First-principles data

GGA-PBEsol gives the (110) surface of HfW (Pm-3m) (7.0 Å film) a mean nearest-neighbor separation of 2.796 angstrom, a film thickness t from the outermost nuclear positions of 4.610 angstrom and a closest atom–atom distance of 2.757 angstrom.
GGA-PBEsol gives Ta2AsP (Imm2, no. 44) a mean atomic volume of 16.2 Å³ per atom.